Calculated properties

r²SCAN run on AuAsO₄ (C2/c) finished: Pugh ratio (K/G) = 1.81, v_l = 2.85 km/s, v_t = 1.61 km/s, average acoustic velocity = 1.79 km/s, θ_D = 214 K, κ_ph,min = 0.55 W/(m K)
r²SCAN run on cubic double perovskite Sr₂MgTeO₆ finished: Pugh ratio (K/G) = 1.46, v_l = 6.78 km/s, v_t = 4.06 km/s, average acoustic velocity = 4.49 km/s, θ_D = 577 K, κ_ph,min = 1.5 W/(m K)
r2SCAN+rVV10 run on Rb₄CdCl₆ (rubidium cadmium chloride) (R3̄c) finished: Pugh ratio (K/G) = 1.78, v_l = 3.26 km/s, v_t = 1.85 km/s, average acoustic velocity = 2.05 km/s, θ_D = 195 K, κ_ph,min = 0.39 W/(m K)
r²SCAN run on BiAlTeO₆ (P312) finished: Pugh ratio (K/G) = 2.01, v_l = 6.16 km/s, v_t = 3.37 km/s, average acoustic velocity = 3.76 km/s, θ_D = 482 K, κ_ph,min = 1.3 W/(m K)
r²SCAN run on TaFeRuGe (F-43m) (remark: metallic, and in good metals electrons carry most of the heat) finished: Pugh ratio (K/G) = 3.19, v_l = 5.10 km/s, v_t = 2.40 km/s, average acoustic velocity = 2.70 km/s, θ_D = 333 K, κ_ph,min = 0.95 W/(m K)
r²SCAN run on Sc₅Pt₄In intermetallic (P4/mmm) (remark: metallic, and in good metals electrons carry most of the heat) finished: Pugh ratio (K/G) = 3.01, v_l = 4.14 km/s, v_t = 1.98 km/s, average acoustic velocity = 2.23 km/s, θ_D = 250 K, κ_ph,min = 0.64 W/(m K)
r²SCAN run on Ca₂Ag₅Ga₂ intermetallic (P4/mmm) (remark: metallic, and in good metals electrons carry most of the heat) finished: Pugh ratio (K/G) = 5.69, v_l = 3.40 km/s, v_t = 1.28 km/s, average acoustic velocity = 1.46 km/s, θ_D = 158 K, κ_ph,min = 0.44 W/(m K)
r²SCAN run on PdAg₂Au intermetallic (P4/mmm) (remark: metallic, and in good metals electrons carry most of the heat) finished: Pugh ratio (K/G) = 3.81, v_l = 3.74 km/s, v_t = 1.65 km/s, average acoustic velocity = 1.86 km/s, θ_D = 217 K, κ_ph,min = 0.60 W/(m K)
r²SCAN run on LaAu₃Si₂ (lanthanum gold silicide) (C2/m) (remark: metallic, and in good metals electrons carry most of the heat) finished: Pugh ratio (K/G) = 3.22, v_l = 3.52 km/s, v_t = 1.65 km/s, average acoustic velocity = 1.86 km/s, θ_D = 205 K, κ_ph,min = 0.52 W/(m K)
r²SCAN run on MgRuSn (P4/nmm) (remark: metallic, and in good metals electrons carry most of the heat) finished: Pugh ratio (K/G) = 2.35, v_l = 4.32 km/s, v_t = 2.25 km/s, average acoustic velocity = 2.52 km/s, θ_D = 277 K, κ_ph,min = 0.67 W/(m K)
r²SCAN run on Sc2NiP (Amm2) (remark: metallic, and in good metals electrons carry most of the heat) finished: Pugh ratio (K/G) = 1.65, v_l = 6.91 km/s, v_t = 4.00 km/s, average acoustic velocity = 4.44 km/s, θ_D = 517 K, κ_ph,min = 1.3 W/(m K)
r²SCAN run on LiCuO (lithium copper oxide) (I4/mmm) finished: Pugh ratio (K/G) = 2.24, v_l = 5.47 km/s, v_t = 2.89 km/s, average acoustic velocity = 3.23 km/s, θ_D = 430 K, κ_ph,min = 1.2 W/(m K)